compound  space group  case  method  result
MgFeVMo3O14  P21  -  r2SCAN+U  conduction-band effective mass 16.00 m0
orthorhombic GaAgPd4  Cmmm, no. 65  -  DFT (r2SCAN)  per-atom electron population of the occupied Pd(4d) states 9.4; Pd 4d-band center vs. E_F (occupied states) -2.50 eV; per-atom electron population of the occupied Ag(4d) states 9.8; Ag 4d-band center vs. E_F (occupied states) -4.74 eV; per-atom electron population of the occupied Ga(4s) states 1.2; Ga 4s-band center vs. E_F (occupied states) -6.87 eV
orthorhombic OsLi3Cl8  C222, no. 21  -  DFT (r2SCAN)  computed VBM–CBM gap 0.73 eV
Rb3YPu2Se6  C2/m  -  r2SCAN+rVV10  minimum Y–Se interatomic distance 2.89 Å; minimum Pu–Se interatomic distance 2.94 Å; minimum Rb–Se interatomic distance 3.41 Å
tetragonal ScY4Se5  I4/mmm, no. 139  -  DFT (r2SCAN)  reflectivity (450 nm) 17 %; reflectivity (550 nm) 49 %; reflectivity (633 nm) 72 %; reflectivity (650 nm) 74 %
monoclinic C10H9ClN2O4  P2_1, no. 4  -  r2SCAN+rVV10  hole effective mass along the b axis 2.5 m0
Ca2ScVO6  P21/c  -  hybrid DFT (HSE06)  computed min. direct gap 3.11 eV; computed band gap with SOC 3.10 eV
tetragonal In3Pd12Ti  P4/mmm, no. 123  -  DFT (r2SCAN)  imaginary dielectric function ε_2 (interband only) at 0.5 eV 70; imaginary dielectric function ε_2 (interband only) at 0.75 eV 41; imaginary dielectric function ε_2 (interband only) at 1 eV 29; imaginary dielectric function ε_2 (interband only) at 1.25 eV 33; imaginary dielectric function ε_2 (interband only) at 1.5 eV 43; imaginary dielectric function ε_2 (interband only) at 2 eV 30
monoclinic Ag5Se2F  Cm, no. 8  -  hybrid DFT (HSE06)  computed VBM–CBM gap 0.00 eV
Ru7IrO16  Immm  193Ir Mössbauer spectrum  DFT (r2SCAN)  isomer shift at Ir nuclei with respect to a metallic Ir absorber -0.70 mm/s
tetragonal PbPd2Tm2  P4/mbm, no. 127  -  DFT (r2SCAN)  Fermi-level density of states 0.53 per eV per atom
trigonal V3HfC2As2  P3m1, no. 156  -  DFT (r2SCAN)  reflectivity (450 nm) 43 %; reflectivity (550 nm) 51 %; reflectivity (633 nm) 54 %; reflectivity (650 nm) 55 %
orthorhombic IrYSb  Pnma, no. 62  -  DFT (r2SCAN)  cell volume per atom 21.2 Å³ per atom
triclinic C12H22N2O2S2  P-1, no. 2  -  r2SCAN+rVV10  per-atom electron population of the occupied C(2p) states 2.8; occupied C 2p band center relative to the valence band maximum -5.55 eV; per-atom electron population of the occupied H(1s) states 0.7; occupied H 1s band center relative to the valence band maximum -5.61 eV; per-atom electron population of the occupied O(2p) states 4.7; occupied O 2p band center relative to the valence band maximum -3.30 eV
tetragonal Rb2TeI2Br4  I4/m, no. 87  -  r2SCAN+SOC  electronic band gap at the r2SCAN+SOC level 1.76 eV
rhombohedral InRuNi2Sc4  R-3m, no. 166  -  DFT (r2SCAN)  net magnetization 0.10 μB per atom